Simulation summary

Compound & Symmetry & Case & Method & Remark & Result & observed \\
\hline
γ-MoC & - & +2% biaxial (0001) strain at constant perpendicular cell length & r²SCAN & - & lowest optical phonon at the zone centre (negative if imaginary) 479.1 cm⁻¹ & - \\
AgGaO2 & I-42d & -2.4% uniaxial strain along [110] & HSE & - & calculated smallest direct gap 1.708 eV; energy relative to the unstrained cell 2.086 meV/atom; uniaxial stress, positive in tension -2.049 GPa & unstrained AgGaO2 (β, cristobalite structure, Pna21): band gap 2.18 eV \\
monoclinic ordered Sn₀.₃₇₅Si₀.₁₂₅Ge₀.₅ & Cm, No. 8 & pressurized to 0.5 GPa & GGA-PBEsol & - & density of states within about 0.2 eV of the Fermi level 0.117 states/eV per atom & - \\
CaV2O6 & C2/m & - & GGA-PBEsol & - & volume 15 Å³ per atom & - \\
trigonal ReMoSSe₃ & P3m1, No. 156 & - & rVV10 & - & elastic constant C33 59.13 GPa; elastic constant C44 15.60 GPa; Poisson's ratio (Hill average) 0.254 & - \\
orthorhombic Sc₂HfTe₄ & Cmmm, No. 65 & biaxial ε∥ = +1%, (001) plane & SevenNet-0 (machine-learned potential) & without LO-TO splitting & highest zone-center phonon 189 cm⁻¹ & - \\
SnGe & P3m1 & - & r²SCAN0 & - & calculated smallest direct gap 0.581 eV & - \\
tetragonal BeCd₃Se₄ & I4̄2m, No. 121 & - & SCAN0 & - & calculated smallest direct gap 2.938 eV & - \\